Q: What does DFT (r2SCAN) give for the (110) surface of CsTlClI (space group P4mm) (10.3 Å film)?
A: The electron affinity (EA) is 1.89 eV.